Calculations on the reaction GeCl2(g) + H* → GeHCl2* (insertion in a surface bond) at a surface Si atom on H-covered Si(001)-2×1 (2.36 nm² cell) with transition-state theory on HSE06-D3(BJ)//r2SCAN+rVV10 with a CCSD(T) cluster correction (remark: not checked against measurements) yield a log10 of the rate constant of crossing the barrier in s⁻¹ (from the adsorbed state, 800 °C) of 6.9 and a log10 of the rate constant of crossing the barrier in s⁻¹ (from the adsorbed state, 1000 °C) of 7.7. With transition-state theory on HSE06-D3(BJ)//r2SCAN+rVV10 with a ωB97M-V cluster correction, we obtain for the etch step (*O)3SiCl + HF(g) + NH3(g) → (*O)3SiF + HCl(g) + NH3(g) (HF replacing Cl, with NH3 as the proton's relay) on α-cristobalite SiO₂(101) surface with a coverage of 4.9 Cl/nm² (supercell cross-section 1.63 nm²) (remark: r2SCAN+rVV10 missed its lab check on barriers; the products lie above the transition state) a log10 of the rate constant of crossing the barrier in s⁻¹ (from the adsorbed state, 25 °C) of 5.6, a log10 of the rate constant of crossing the barrier in s⁻¹ (from the adsorbed state, 250 °C) of 7.8 and a log10 of the rate constant of crossing the barrier in s⁻¹ (from the adsorbed state, 600 °C) of 8.9.